Calculated properties

When an O vacancy near the interface of SiO2 on Si3N4 (0.2 Å from interface 1 in a-Si3N4, coordinated by 2 Si) is calculated with DFT-HSE06 (remark: one site in one model; the defect moves or rebonds away from this site), the total spin moment in charge state +2 is 0.00 μB and the minimum silicon–silicon separation across the vacancy in the +2 charge state is 5.16 Å. When CH2C(O)CHC(CH)O* dissociation to CH2C(O)CHC(C)O* + H* at the (10-11) surface of ruthenium is calculated with optB88-vdW//rev-vdW-DF2 (remark: not checked against measurements), the energy change of the surface reaction, each species adsorbed on its own is -0.31 eV. When Fd-3m Ge_(1−x)Te_x with x = 1.56% (6.8×10²⁰ substitutional Te atoms per cm³) (periodic charge-neutral doping, pristine r2SCAN lattice constants, SOC not included, using the L-valley conduction band edge) is calculated with HSE06 on r²SCAN geometries (remark: not checked against measurements; the band edge that is followed isn't the host's outermost in this method), the theoretical undoped host band gap is 0.734 eV. When Mn substituting for Al at the Σ5 (310)[001] symmetric tilt grain boundary in RuAl with the CsCl structure (one solute per 0.84 nm² of GB, occupying the Al site that is most compressed) is calculated with DFT-r2SCAN (remark: not checked against measurements), the segregation energy relative to a substitutional site in bulk RuAl (negative = favorable segregation) is 0.44 eV. When the surface reaction *HCl → *Cl + *H on the Mo(110) surface already carrying 5.3 chlorine atoms per nm² (simulation cell of 1.12 nm² in the surface plane) is calculated with r²SCAN+rVV10//rev-vdW-DF2 (remark: the same calculation in rev-vdW-DF2 missed its lab check on clean surfaces' barriers; any barrier to entering the layer is left out; the saddle is mainly another motion than the bond's breaking), the saddle-point energy with respect to the gaseous reactant is -0.16 eV. We ran r²SCAN+rVV10 on a surface Si atom (bonded to 3 O, and to N of the adsorbate; 1.4 Å below the adsorbate-free surface's top heavy atom) beside reacted SiH2(NEt2)2 (split into C4H12NSi (on O) and C4H10N (on Si)) on dried a-SiO2 with strained, exposed Si atoms and 1.4 free OH groups per nm² (at a coverage of 0.69/nm²) (remark: one small patch, and a learned potential made the glass; the surface is metastable, as it has a lower form; other products may be lower) and found that its shortest Si–O bond length is 1.63 Å, its largest bond length d(Si–O) is 1.65 Å and its bond length between surface Si and adsorbate N is 1.68 Å. We ran r²SCAN+rVV10 on the reaction Si-N + H2 → Si-H + H-N of one molecule with one Si-N bond in amorphous SiBCN containing 8 atomic percent hydrogen (modeled as Si28B24N54C8H10) (at one 1.97 Å bond picked for a low transition state, with the attacked Si bonded to 4 N, and the leaving N to 1 B and 3 Si at angles of 82°, 106° and 126° to the bond, with the molecule beside it, before it reacts) (remark: the glass is a bond-switching model) and found that its attacked-Si Bader charge is 3.05 e, its net atomic charge of the leaving N from Bader analysis is -2.27 e, its net Bader charge on the reacting molecule's attacking H is 0.04 e and its net Bader charge on the transferring H is -0.05 e. When As in an interstitial position in alpha-Al2O3 (space group No. 167) (defects of charge +3 at 1×10²⁰ cm⁻³, no scattering by free electrons or holes, mean over crystal directions) is calculated with HSE06 (partly with r²SCAN force constants) + T-matrix and Boltzmann transport (remark: the same calculation in r2SCAN missed its lab check on dopants that give free carriers; the defect's scattering is probably a little low), the phonon thermal conductivity kph at room temperature for a Casimir length of 20 nm is 9.03 W/(m·K), the phonon thermal conductivity kph at room temperature for a Casimir length of 100 nm is 13.5 W/(m·K) and the phonon thermal conductivity kph at room temperature for a Casimir length of 1000 nm is 19.9 W/(m·K).